Calculated properties

compound & space group & method & remark & electron band mass [mₑ] \\
\hline
ordered Mg0.25Hg0.75Se0.5Te0.5 & No. 35 & r²SCAN & doubtful: the gap is so narrow that the bands may be inverted & 0.03 \\
LiIBr2 & P63/mmc & r²SCAN & - & 0.37 \\
NaBaScWO6 & No. 216 & r²SCAN & doubtful & 0.64 \\
HfTi2GeC4 & P3m1 & GGA-PBEsol & - & 0.46 \\
RbCN & No. 59 & r²SCAN & - & 1.18 \\
LaPdP & No. 216 & rSCAN & - & 0.52 \\
LiZrPdAl & F-43m & WC & - & 1.04 \\
VSi2I6 & No. 12 & N12 & - & 0.41 \\
Hf2ZrTiS8 & Pm & mTASK & - & 0.77 \\
lithium aluminum diselenide (LiAlSe2) & No. 164 & AM05 & - & 0.36 \\
Mg2Cd4S3Se3 & No. 156 & r²SCAN & - & 0.18 \\
Fr2KScBr2Cl4 & No. 139 & AM05 & doubtful & 2.60 \\